Calculated properties

## a-Al2O3 (7.2 OH/nm²), reaction [C4H10O3P]* + Mo(PhEt)2 → [C4H10O3P]Mo(PhEt)* + PhEt (Mo(PhEt)2 = bis(ethylbenzene)molybdenum) at a full inhibitor layer of butylphosphonic acid (bound by BuPO3H2 + OH* → PC4H10O3* + H2O; 5.4 per nm²), 1.11 nm² surface unit cell
rev-vdW-DF2//r2SCAN+rVV10 results
remark: not checked against measurements; from a constrained structure, not a true saddle; one patch of a glass that a learned potential made; the constraint may raise the top; the reference layer relaxed to a lower form; the slab has a lower form
saddle-point energy relative to the isolated reactants: 3.42 eV

## methyl-functionalized amorphous SiO2 (model of SiOCH) with 2.8 Si-CH3/nm² and 1.4 OH/nm², reaction O-[C4H12NSi]* + Ru(dmpd)2 → O-Ru(dmpd)* + [C4H12NSi]dmpd (Ru(dmpd)2 = bis(2,4-dimethylpentadienyl)ruthenium) at a full inhibitor layer of bis(dimethylamino)dimethylsilane (bound by SiMe2(NMe2)2 + H* → SiC4H12N* + C2H7N; 0.7 per nm²), 1.45 nm² surface unit cell
optB88-vdW//r2SCAN+rVV10 results
remark: not checked against measurements; from a constrained structure, not a true saddle; one patch of a glass that a learned potential made; the slab may have a lower form
saddle-point energy relative to the isolated reactants: 3.69 eV
activation energy from the adsorbed state: 4.68 eV

## bare W(110) slab, reaction [S]* + Hf(NMe2)4 → NMe2* + [S]Hf(NMe2)3* (Hf(NMe2)4 = tetrakis(dimethylamido)hafnium) at a full inhibitor layer of butanethiol (bound by BuSH → C4H9* + S* + ½ H2; 2.7 per nm²), 1.48 nm² surface unit cell
optB88-vdW//r2SCAN+rVV10 results
remark: not checked against measurements; from a constrained structure, not a true saddle
saddle-point energy relative to the isolated reactants: -0.14 eV
activation energy from the adsorbed state: 0.96 eV

## bare TiN(100), reaction [C4H9S]* + W(CO)6 → [C4H9S]W(CO)5* + CO at a full inhibitor layer of butanethiol (bound by BuSH → C4H9S* + ½ H2; 5.6 per nm²), 1.78 nm² cell
r2SCAN+rVV10 results
remark: not checked against measurements; from a constrained structure, not a true saddle; the reference layer relaxed to a lower form
saddle-point energy relative to the isolated reactants: 4.73 eV